We ran r²SCAN on Al$_2$N$_4$TaV (Pmmn) and found that its volumetric mass density is 7.98 g/cc, its energy above the lowest-energy combination of other phases is 117 meV atom⁻¹ and its cohesion energy is 6.25 eV atom⁻¹.
We ran HSEsol on Pb31TeSe32 (C2/m) and found that its volumetric mass density is 8.26 g/cc and its energy above the lowest-energy combination of other phases is 18 meV atom⁻¹.
We ran r²SCAN on CuNi$_{11}$Sn$_2$Te$_4$ (P4mm) and found that its volumetric mass density is 8.74 g/cc, its energy above the lowest-energy combination of other phases is 43 meV atom⁻¹, its cohesion energy is 4.07 eV atom⁻¹ and its DOS at E$_F$ is 0.52 per eV per atom.
We ran r²SCAN on Ca3(PO4)2 (P21/c) and found that its volumetric mass density is 2.72 g/cc, its energy above the lowest-energy combination of other phases is 28 meV atom⁻¹ and its cohesion energy is 5.86 eV atom⁻¹. Measurements on Ca3(PO4)2 (P21/c) find a density of 2.866 g/cm³ (α-TCP, theoretical density from cell). Measurements on Ca3(PO4)2 (phase not stated) find a cohesive energy of 7278 kJ/mol (298.15 K, enthalpy of atomisation at 298 K).
We ran r²SCAN on Au$_2$Ta$_9$ (I4/mmm) and found that its volumetric mass density is 17.13 g/cc, its energy above the lowest-energy combination of other phases is 66 meV atom⁻¹, its cohesion energy is 7.10 eV atom⁻¹ and its DOS at E$_F$ is 0.93 per eV per atom.
When Rb32AcTi7O31F (P1) is calculated with r²SCANh, the volumetric mass density is 4.02 g/cc and the energy above the lowest-energy combination of other phases is 18 meV atom⁻¹.
We ran r²SCANh on Ba$_7$CuNb$_{16}$O$_{48}$ (P1) and found that its volumetric mass density is 5.46 g/cc and its energy above the lowest-energy combination of other phases is 17 meV atom⁻¹.
We ran r²SCAN+U on Ga2Mo3O12 (P21/c) and found that its volumetric mass density is 3.87 g/cc and its energy above the lowest-energy combination of other phases is -2 meV atom⁻¹.
When AsKS$_2$Zr$_2$ (P$\bar{3}$m1) is calculated with r²SCAN, the volumetric mass density is 4.52 g/cc, the energy above the lowest-energy combination of other phases is 1 meV atom⁻¹, the cohesion energy is 5.11 eV atom⁻¹ and the DOS at E$_F$ is 0.26 per eV per atom.
We ran r²SCAN+U on AsFeO$_3$ (C2/m) and found that its volumetric mass density is 3.31 g/cc and its energy above the lowest-energy combination of other phases is 70 meV atom⁻¹.
We ran r²SCAN on Ge$_3$Na$_3$O$_{14}$Si$_2$Ta (P1) and found that its volumetric mass density is 4.51 g/cc, its energy above the lowest-energy combination of other phases is 40 meV atom⁻¹ and its cohesion energy is 5.51 eV atom⁻¹.
When CsScTe2 (C2/c) is calculated with r²SCAN, the volumetric mass density is 4.02 g/cc and the cohesion energy is 3.71 eV atom⁻¹.
We ran r²SCAN on Ba$_2$O$_5$Te (Pnma) and found that its volumetric mass density is 6.45 g/cc, its energy above the lowest-energy combination of other phases is -15 meV atom⁻¹ and its cohesion energy is 4.88 eV atom⁻¹.
When NbNiPt$_2$ (I4/mmm) is calculated with r²SCAN+rVV10, the volumetric mass density is 15.63 g/cc, the energy above the lowest-energy combination of other phases is 21 meV atom⁻¹, the cohesion energy is 6.61 eV atom⁻¹ and the DOS at E$_F$ is 0.43 per eV per atom.
We ran r²SCAN+rVV10 on S$_2$Ta$_3$ (I4/mmm) and found that its volumetric mass density is 11.64 g/cc, its energy above the lowest-energy combination of other phases is 140 meV atom⁻¹, its cohesion energy is 6.98 eV atom⁻¹ and its DOS at E$_F$ is 0.36 per eV per atom.
When BaPt4CdB2 (I-42m) is calculated with PBEsol, the volumetric mass density is 10.87 g/cc, the energy above the lowest-energy combination of other phases is 66 meV atom⁻¹ and the DOS at E$_F$ is 0.16 per eV per atom.
We ran r²SCAN+rVV10 on stannite Cu2CdSiTe4 (I-42m) and found that its volumetric mass density is 5.86 g/cc, its energy above the lowest-energy combination of other phases is 6 meV atom⁻¹ and its cohesion energy is 3.26 eV atom⁻¹. When it is measured, the density is 5.86 g/cm³ (stannite, 300 K, X-ray).
We ran r²SCAN on Na2LiTi3C3 (Cmcm) (no spin) and found that its volumetric mass density is 2.51 g/cc, its cohesion energy is 4.32 eV atom⁻¹ and its DOS at E$_F$ is 0.386 per eV per atom.
When HfMg$_2$Se$_4$ (P4$_1$22) is calculated with r²SCAN+rVV10, the volumetric mass density is 5.26 g/cc, the energy above the lowest-energy combination of other phases is 44 meV atom⁻¹ and the cohesion energy is 4.48 eV atom⁻¹.
We ran r²SCAN on HgK$_2$Te (P4/mmm) and found that its volumetric mass density is 4.72 g/cc, its energy above the lowest-energy combination of other phases is 34 meV atom⁻¹ and its cohesion energy is 2.00 eV atom⁻¹.
When ordered CdTe$_{0.25}$Se$_{0.75}$ (P$\bar{4}$3m) is calculated with r²SCAN+rVV10, the volumetric mass density is 5.66 g/cc, the energy above the lowest-energy combination of other phases is 11 meV atom⁻¹ and the cohesion energy is 2.65 eV atom⁻¹.
We ran r²SCAN+rVV10 on NaGeN (P63mc) and found that its volumetric mass density is 4.30 g/cc, its energy above the lowest-energy combination of other phases is 74 meV atom⁻¹ and its cohesion energy is 3.58 eV atom⁻¹.
When GaO$_6$Sc$_3$ (P2$_1$/m) is calculated with r²SCAN+rVV10, the volumetric mass density is 4.34 g/cc, the energy above the lowest-energy combination of other phases is 84 meV atom⁻¹ and the cohesion energy is 6.67 eV atom⁻¹.
When C$_9$LiNb$_{12}$S$_6$ (P$\bar{3}$1m) is calculated with r²SCAN, the volumetric mass density is 6.10 g/cc, the energy above the lowest-energy combination of other phases is 9 meV atom⁻¹, the cohesion energy is 6.80 eV atom⁻¹ and the DOS at E$_F$ is 0.10 per eV per atom.
When GaInO$_6$Te (P321) is calculated with r²SCAN, the volumetric mass density is 6.64 g/cc, the energy above the lowest-energy combination of other phases is -1 meV atom⁻¹ and the cohesion energy is 4.36 eV atom⁻¹.
We ran r²SCAN on GeO$_2$ (Pbcn) and found that its volumetric mass density is 6.29 g/cc and its cohesion energy is 4.98 eV atom⁻¹. When GeO2 (phase not stated) is measured, the cohesive energy is 340.9 kcal/mol (atomization energy per formula unit). When GeO2 (rutile structure, P42/mnm) is measured, the density is 6.279 g/cm³ (298 K).
We ran r²SCAN on Dy2O3 (R-3m) and found that its volumetric mass density is 9.07 g/cc and its energy above the lowest-energy combination of other phases is 202 meV atom⁻¹. As measured, Dy2O3 (Ia-3) has a density of 8.16 g/cm³.
When B20 MnSi (P2$_1$3) is calculated with r²SCAN, the volumetric mass density is 5.82 g/cc, the energy above the lowest-energy combination of other phases is -10 meV atom⁻¹, the cohesion energy is 4.27 eV atom⁻¹ and the DOS at E$_F$ is 0.25 per eV per atom. Experimentally, it has a density of 5.85 g/cm³ (X-ray).
We ran r²SCAN on HfRaSe$_3$ (Pnma) and found that its volumetric mass density is 7.39 g/cc and its cohesion energy is 4.96 eV atom⁻¹.
We ran r²SCAN on Al$_{12}$As$_{15}$Ga$_4$Ge (R3m) and found that its volumetric mass density is 4.07 g/cc, its cohesion energy is 3.68 eV atom⁻¹ and its DOS at E$_F$ is 0.193 per eV per atom.
When Ta5CuAu3 (I4mm) is calculated with r²SCAN, the volumetric mass density is 16.91 g/cc, the energy above the lowest-energy combination of other phases is 54 meV atom⁻¹, the cohesion energy is 6.08 eV atom⁻¹ and the DOS at E$_F$ is 0.72 per eV per atom.
When Mg3Al6Si2C8 (P21/c) is calculated with r²SCAN, the volumetric mass density is 3.06 g/cc, the energy above the lowest-energy combination of other phases is 28 meV atom⁻¹ and the cohesion energy is 5.29 eV atom⁻¹.